| Formula | Space group | Functional | Result |
|---|---|---|---|
| Ta3NbV | C2/m | DFT-PBEsol | density of electronic states g(E) within roughly 0.2 eV on either side of the Fermi level 1.422 states/eV per atom |
| ordered Al₂Te₀.₅S₂.₅ | Imm2 | PET-OMat-S (machine-learned potential) | average volume per atom 25 Å3/atom |